Calculated properties

Task: estimate the HSE06+D3(BJ) result for C14H20CuF12N2O2 [P2/c].
Answer: largest local spin magnetic moment μ$_{spin}$ 0.671 μB

Q: What does DFT-PBEsol give for orthorhombic GaGeSc [Cmcm]?
A: The electronic density of states near the Fermi level (within about 0.2 eV) is 0.376 states/eV per atom, the G$_{H}$ is 40.64 GPa, the Young's modulus (Voigt–Reuss–Hill average) is 105.7 GPa, the Poisson's ratio from the Hill-averaged bulk and shear moduli is 0.300, the longitudinal sound velocity v$_{l}$ (polycrystalline) is 4.924 km/s and the transverse acoustic velocity v$_{T}$ in polycrystalline form is 2.632 km/s.

Q: What does DFT-r2SCAN give for trigonal lithium iridium selenide (LiIrSe2) [P-3m1] (4 GPa)?
A: The G$_{H}$ is 49.04 GPa, the Young's modulus (Voigt–Reuss–Hill average) is 124.0 GPa, the second-order elastic constant C$_{11}$ is 202.4 GPa, the second-order elastic constant C$_{12}$ is 74.96 GPa and the second-order elastic constant C$_{13}$ is 53.91 GPa.

Q: What does DFT-r2SCAN give for rhombohedral CdF$_{6}$Ni [R-3] (+1% uniaxial strain parallel to [0001])?
A: The strain energy per atom is 0.135 meV/atom and the uniaxial stress (+ tensile, − compressive) is 0.543 GPa.

Task: estimate the DFT-HSE06 result for orthorhombic Te$_{2}$W [Cmce].
Answer: computed VBM–CBM gap 0.00 eV
When Te2W (1T', 6-layer polytype) is measured, the band gap is 0.06 eV (quantum spin Hall monolayer on bilayer graphene/6H-SiC, ARPES).

Q: What does LAK give for orthorhombic Mg$_{2}$O$_{3}$Pd [Immm]?
A: The computed VBM–CBM gap is 0.00 eV.

Q: What does PET-MAD-S 1.6 (machine-learned potential) give for tetragonal Al$_{8}$Hg [I4/mmm]?
A: The G$_{H}$ is 24.59 GPa, the Young's modulus (Voigt–Reuss–Hill average) is 66.98 GPa, the second-order elastic constant C$_{11}$ is 109.3 GPa, the second-order elastic constant C$_{12}$ is 65.86 GPa, the second-order elastic constant C$_{13}$ is 64.88 GPa and the second-order elastic constant C$_{33}$ is 117.3 GPa.

Task: estimate the PET-OMAD-S+D3(BJ) (machine-learned potential) result for Ca2Al2Te5 [P-3m1] (-0.8% biaxial strain in the (0001) plane).
Answer: atomic volume 30.1 Å^3/atom